r²SCAN+rVV10 predicts that NaSnP(0001) surface in R$\bar{3}$m, No. 166 has an IP of 2.81 eV.

r2SCAN gives BaCdH$_4$(210) surface in Pnma, No. 62 an IP of 5.74 eV.

r2SCAN gives K$_3$BiPa$_2$O$_9$(001) surface in Cmmm, No. 65 an IP of 4.59 eV.

r²SCAN+rVV10 predicts that RbYGeO$_4$(100) surface in Pnma, No. 62 has an IP of 4.34 eV.

r2SCAN predicts that Mg$_{24}$PN$_{15}$(40$\bar{4}$1) surface in R$\bar{3}$, No. 148 has an IP of 3.50 eV.

r2SCAN predicts that hexagonal Be$_3$N$_2$(10$\bar{1}$0) surface has an IP of 5.16 eV.

r²SCAN+rVV10 gives BAs(11$\bar{2}$0) surface in P6$_3$mc, No. 186 an IP of 5.36 eV.

r2SCAN predicts that the (100) surface of titanite-type CaSi2O5 in C2/c has an IP of 6.82 eV.

r²SCAN+rVV10 predicts that the (100) surface of SiAs2Se4 in P42/m has an IP of 5.09 eV.

r2SCAN gives SrCu$_2$ThS$_4$(100) surface in P2/m, No. 10 an IP of 5.58 eV.

r2SCAN gives MgS(001) surface in Pnma, No. 62 an IP of 5.96 eV.

r2SCAN gives the (100) surface of ScInAl2O6 in P21/m an IP of 6.93 eV.

r2SCAN gives B-type Ho$_2$O$_3$(20$\bar{1}$) surface (remark: 4f levels left out) an IP of 6.53 eV.

r²SCAN+D4 predicts that the (001) facet of pyrophyllite dehydroxylate (Al$_2$Si$_4$O$_{11}$) has an IP of 7.26 eV.

r2SCAN predicts that Co$_4$Sc$_3$Cr$_2$V$_3$O$_{16}$(001) surface in P2$_1$, No. 4 has an IP of 3.84 eV.

r2SCAN gives Li$_6$BaCa$_3$P$_2$N$_8$(102) surface in P2$_1$/c, No. 14 an IP of 1.87 eV.

r²SCAN+rVV10 predicts that TlPa$_3$O$_8$(0001) surface in P$\bar{3}$m1, No. 164 has an IP of 6.10 eV.

r²SCAN+rVV10 predicts that LiGaS$_2$(110) surface in I$\bar{4}$2d, No. 122 has an IP of 6.56 eV.

r2SCAN gives SiN(110) surface in Pnnm, No. 58 an IP of 5.98 eV.

r2SCAN gives the (010) surface of GaAl2P3 in Cc an IP of 5.86 eV.

r²SCAN+rVV10 predicts that the (100) surface of In2Ti3O7 in P21/m has an IP of 4.51 eV.

r2SCAN gives Cs$_2$Ni(CN)$_4$(001) surface in I4/mcm, No. 140 (spin-paired calculation) an IP of 5.00 eV.

r²SCAN+rVV10 predicts that HgBe$_3$Te$_4$(102) surface in I$\bar{4}$2m, No. 121 has an IP of 5.49 eV.

r2SCAN predicts that AgCO$_2$(10$\bar{2}$) surface in P2$_1$/c, No. 14 has an IP of 5.82 eV.

r2SCAN predicts that Zn$_3$BN$_3$(10$\bar{1}$0) surface in P6$_3$/mmc, No. 194 has an IP of 4.30 eV.

r²SCAN+rVV10 predicts that LuBiS$_3$(001) surface in C2/m, No. 12 has an IP of 6.97 eV.

r²SCAN+rVV10 predicts that Rb$_2$SrF$_4$(110) surface in Pbam, No. 55 has an IP of 6.00 eV.

r²SCAN+rVV10 gives SrAgCuSiSe$_4$(100) surface in I$\bar{4}$, No. 82 an IP of 4.94 eV.

r2SCAN predicts that Al$_2$SiO$_5$(10$\bar{1}$) surface in C2/m, No. 12 has an IP of 7.51 eV.

r2SCAN predicts that the (100) surface of Ba2Ti2Si3O12 in P213 has an IP of 6.62 eV.

r2SCAN gives InAl(BO$_3$)$_2$(10$\bar{1}$4) surface in R$\bar{3}$, No. 148 an IP of 7.54 eV.

r2SCAN predicts that ScH$_2$Br(010) surface in Pca2$_1$, No. 29 has an IP of 5.81 eV.